Simulation summary

crystal  space group  case  functional  remark  result
Hf2ZrCN2  I4/mmm, #139  -1.6% (001) biaxial strain  PBE  -  D(E) averaged from about 0.2 eV below to about 0.2 eV above E_F 0.235 states/eV per atom; E_strain 12.81 meV per atom; mean in-plane stress σ_∥ (positive = tensile) -10.69 GPa
YSc2InN4  R3m, #160  -1.2% (0001) biaxial strain  LDA  -  CBM effective mass 0.38 m_0
Ga5AlAs6  P3m1, #156  -  PBE  -  unit-cell parameter a 4.065 Å; lattice constant c 19.89 Å; mass density 4.814 g/cm3; avg. NN distance r_NN 2.486 Å
hafnium nitride (HfN)  Fm-3m, #225  at the lattice parameters of TiN  r²SCAN  -  D(E) averaged from about 0.2 eV below to about 0.2 eV above E_F 0.238 states/eV per atom; Fermi-surface average of v_F 13.14 10⁵ m/s
BaBeTe2  R-3m, #166  -  WC  -  calculated minimum vertical band gap 0.932 eV
MgSiPAs  R3m, #160  -3% (0001) biaxial strain  PBE+D3(BJ)  -  calculated E_gap 0.00 eV
RbCuScN2  P-4m2, #115  +3% [100] uniaxial strain  PBE  -  D(E) averaged from about 0.2 eV below to about 0.2 eV above E_F 0.524 states/eV per atom; near-E_F spin polarization 10.67 %; maximum atom-resolved spin moment 0.172 μ_B; E_strain 1.853 meV per atom; applied uniaxial stress (σ > 0 for tension) 1.393 GPa
HfZrNbN3  I4mm  +2% biaxial strain in the (110) plane  PBEsol  doubtful: the average over energy may be far from the value at the Fermi level itself, and can even change the other way  D(E) averaged from about 0.2 eV below to about 0.2 eV above E_F 0.357 states/eV per atom
Cu2InGaO5  P63/mmc, #194  -  PBE  -  formation energy -1.10 eV/atom
Pb2SnTiO6  P4/mmm, #123  -  r²SCAN  -  calculated minimum vertical band gap 2.214 eV
In2GaP3  P3m1, #156  -  HSE06@PBE  -  calculated E_gap 1.11 eV
MnBN2  P-6m2  -  rVV10  -  Fermi-level density of states 0.175 states/eV per atom; Fermi-surface average of v_F 0.799 10⁵ m/s
KScHf2O6  Pmm2, #25  -  MACE-MPA-0 (machine-learned potential)  without LO-TO splitting  maximum zone-center phonon frequency (no LO-TO splitting) 764 cm-1
Gd2SeO  R-3m, #166  -  PBE  -  maximum atom-resolved spin moment 6.887 μ_B
CaMg4Mn  P-6m2, #187  -  PBE  -  formation energy 0.20 eV/atom
HfWTi2Si4  Pm, #6  -  PBEsol  -  D(E) averaged from about 0.2 eV below to about 0.2 eV above E_F 0.558 states/eV per atom